crystal & space group & system & functional & remark & result \\
\hline
FeIr$_3$Ga$_2$ & P4/mmm & +1% equibiaxial strain in (110) & PBEsol+DMFT & - & maximum PM-phase persistent d-shell moment 2.872 μ_B; maximum equal-time d-shell moment 3.022 μ_B \\
Sc3CoIn2 & P4/mmm & at 15 GPa & TASK & - & N(E) within ~0.2 eV of E$_F$ 0.354 states/eV per atom \\
W$_3$Se$_4$ & P6$_3$/m & in the unit cell of Nb$_3$Se$_4$ & r²SCAN & - & mean nearest-neighbour distance 2.560 Å; mean distance d$_{avg}$ of the 8 nearest atoms from the W site 2.692 Å \\
BaPbCu$_2$Se$_2$F$_2$ & P4mm & - & SevenNet-l3i5 (machine-learned potential) & without LO-TO splitting & ω$_{max}$(Γ) 251 cm^-1 \\